Crystal & Case & Theory & Remark & Ionic polarisation (point-charge model, formal valences) [μC/cm2] \\
\hline
BaTiO3 perovskite & (111)-oriented film under 0% biaxial strain, space group R3m, pseudocubic setting with a ≤ b ≤ c & DFT-LDA & not checked against measurements; functionals give different space groups; the cell is polar, so this may be a frozen ferroelectric's response & 17.6 \\
perovskite SrTiO3 with 1 Zn and 2 Nb both substituting for Ti per 4 formula units & most stable configuration found, fully relaxed, P1 symmetry, pseudocubic a ≤ b ≤ c & DFT (PBEsol) & not checked against measurements; the cell is polar, so this may be a frozen ferroelectric's response; omits the quantum motion that keeps real SrTiO3 non-polar; includes local shifts around the defects & 12.9 \\
rutile TiO2 supercell (16 formula units) with 1 Ta substituting for Ti and 1 N for O & lowest in energy of the arrangements tried, relaxed to σ_ij = 0, Cm space group, indexed on the ideal rutile cell with a ≤ b & DFT (PBEsol) & not checked against measurements; functionals disagree on how polar it is; the cell is polar, so this may be a frozen ferroelectric's response; undoped rutile TiO2 comes out much too soft; includes local shifts around the defects & 6.6 \\
a (001) superlattice of rutile TiO2 and GeO2 & 3 and 3 cation planes in turn, stress-free, space group Amm2, the ideal rutile cell's axes a ≤ b & r2SCAN+rVV10 & not checked against measurements; the cell is polar, so this may be a frozen ferroelectric's response; undoped rutile TiO2 comes out much too soft & 10.2 \\
TiO2:Ga (rutile, 2 Ga_Ti + 1 V_O in 8 f.u.) & (110) film commensurately strained to a MoO2 substrate, minimum-energy configuration among those examined, P1, ideal rutile axes ordered a ≤ b & DFT (PBEsol) & not checked against measurements; for one orientation of the dopants; the cell is polar, so this may be a frozen ferroelectric's response; undoped rutile TiO2 comes out much too soft; includes local shifts around the defects & 7.1 \\
anatase-type TiO2 with 3 Ga on the Ti sublattice and 1 Ga in interstitial positions per 16 formula units & most stable of the configurations tested, unstressed, P1 space group, axes in the ideal anatase setting with a ≤ b & r2SCAN+rVV10 & not checked against measurements; the cell is polar, so this may be a frozen ferroelectric's response; includes local shifts around the defects & 7.3 \\
rutile-type TiO2 & (110) film strained 50% of the way to the lattice of RhO2, space group Cmm2, the ideal rutile cell's axes a ≤ b & DFT-LDA & not checked against measurements; functionals disagree on how polar it is; the cell is polar, so this may be a frozen ferroelectric's response; its symmetry isn't settled; undoped rutile TiO2 comes out much too soft & 1.6 \\
perovskite SrTiO3 with 1 Zr for Ti in 4 formula units & (111) film at 0% biaxial strain, space group P1, pseudocubic axes a ≤ b ≤ c & DFT-LDA & not checked against measurements; for one orientation of the dopants; the cell is polar, so this may be a frozen ferroelectric's response; omits the quantum motion that keeps real SrTiO3 non-polar; includes local shifts around the defects & 11.0 \\